{"compound": "gas-phase abstraction reaction of ZnCl2 with CH3 to give ZnCl and CH3Cl", "method": "r²SCAN-D4//ωB97X-D3(BJ)", "remark": "the same calculation in ωB97M-V missed its lab check on activation energies; the saddle lies below the separated products", "doublet TS enthalpy relative to isolated reactants (T = 298 K) [kJ/mol]": 83.5}
{"compound": "K–Pt pair (neutral atoms, isolated)", "system": "lowest electronic state found, relative to the separate atoms", "method": "scalar-relativistic ωB97M-V", "remark": "not checked against measurements", "E_int at R = 0.3 Å [eV]": 8506.1, "E_int at R = 0.35 Å [eV]": 5712.4, "E_int at R = 0.4 Å [eV]": 3944.6, "E_int at R = 0.45 Å [eV]": 2783.7, "E_int at R = 0.5 Å [eV]": 2013.3, "E_int at R = 0.6 Å [eV]": 1125.3}
{"compound": "gaseous Ni(allyl)⁻", "system": "triplet, anion of: (allyl)nickel", "method": "PBE0-D3(BJ)//ωB97X-D3(BJ)", "remark": "the singlet is spin-contaminated, so the true gap is probably about twice this", "electronic energy of the singlet state with respect to the triplet state [eV]": 0.17}
{"compound": "first transition state in the aqueous cleavage of the Si-C bond of Si(OH)F2-CH3 (a cluster model of a low-k organosilicate) by HF", "system": "3 further explicit waters, etchant at 1 mol/L, associative path; at this point: Si-F forms and 2 H transfers", "method": "ωB97M-V/SMD//B3LYP-D4", "Wiberg bond order (WBO) of the silicon–carbon bond to the leaving group": 0.81, "IAO charge on the central Si atom [e]": 1.91, "IAO-derived partial atomic charge on the C being displaced [e]": -0.93, "WBI(Si–F, forming)": 0.21}
{"compound": "otherwise clean GaN(10-10), with one In atom in the nearest like top site that isn't bonded to the site", "system": "reaction H* + H* → H2(g) (recombinative desorption) at two bonded surface atoms (Ga-H and N-H), 1.32 nm² cell", "method": "r²SCAN+rVV10", "remark": "this method missed its lab check on barriers", "activation barrier [eV]": 2.47, "Eb,rev referenced to the adsorbed products [eV]": 0.70}
{"compound": "a Ge dangling bond (backed by three O) near the interface of GeO2 on Ge(001)", "system": "3.7 Å into the amorphous GeO2 from interface 2, total charge 0, reaction: Ge• + H2 → Ge-H + H", "method": "RPBE + transition-state theory with a kT/h prefactor", "remark": "one path at one site in one model; not checked against measurements", "log10 of the zero-point-energy-corrected forward reaction frequency in Hz (s⁻¹) at 125 °C": -5.6, "log10 of the zero-point-energy-corrected forward reaction frequency in Hz (s⁻¹) at 400 °C": 2.2, "log10 of the ZPE-corrected reverse rate constant in s⁻¹ at 125 °C": 10.8, "log10 of the ZPE-corrected reverse rate constant in s⁻¹ at 400 °C": 11.9}
{"compound": "the gas-phase dissociation Ni(CO)(N2) → Ni(N2) + CO", "method": "ωB97M-V//ωB97X-D3(BJ)", "remark": "not checked against measurements", "bond dissociation energy (BDE) at 0 K [eV]": 2.08}
{"compound": "gas-phase reaction MoCl4(thf)2 → MoCl4(thf) + THF", "system": "thf: tetrahydrofuran", "method": "a collision-limit estimate on ωB97M-V//PBE0-D3(BJ)", "remark": "not checked against measurements", "upper bound on log10(k∞/s⁻¹) at 200 °C": 12.3}